DFT results

- Sb substituting for Si at the coincidence interface of tetragonal MoSi2(110) with bcc Ta(110), areal solute density 1/1.06 nm⁻², commensurate 3:7 surface cells, θ = 24.7°, ε(Ta) = 1.4%, -3.1%: r²SCAN (remark: not checked against measurements; an idealized interface, with no sites tried inside the Ta; the conductor would break within itself first) free-surface segregation energy from a substitutional site in bulk MoSi2 (negative if bound) (solute on the Ta fracture surface) -3.06 eV
- tetragonal MoSi2(110) ∥ α-quartz SiO2(0001) (O-terminated) coincidence interface with Al on an Si site, Γ = 1/1.59 atoms/nm², 9:7 interface supercell, twisted by 19°, SiO2 lattice strained 4.4% and 4%: r²SCAN (remark: not checked against measurements; an idealized interface, with no sites tried inside the SiO2; the partner has distorted; the conductor would break within itself first; the fracture surfaces are metastable; the bare oxygen-rich face may have a lower form) free-surface segregation energy from a substitutional site in bulk MoSi2 (negative if bound) (solute on the MoSi2 fracture surface) -0.26 eV
- Cl-for-Mo substitution at the coincidence interface of Ru(0001) on tetragonal MoSi2(110), areal solute density 1/1.24 nm⁻², commensurate 7:19 surface cells, θ = 4.2°, ε(Ru) = 1.6%, 1.3%: r²SCAN (remark: not checked against measurements; an idealized interface, with no sites tried inside the Ru; the conductor would break within itself first) free-surface segregation energy from a substitutional site in bulk MoSi2 (negative if bound) (solute on the Ru fracture surface) -7.60 eV
- Al substituting for Si at the coincidence interface of tetragonal MoSi2(110) with Ti(0001), one solute atom per 0.71 nm², matched at 4:9 surface cells, rotated by 0.1°, Ti strained by 2.8% and 2.5%: r²SCAN (remark: not checked against measurements; an idealized interface, with no sites tried inside the Ti; a lower structure may exist; the conductor would break within itself first) free-surface segregation energy from a substitutional site in bulk MoSi2 (negative if bound) (solute on the MoSi2 fracture surface) -0.24 eV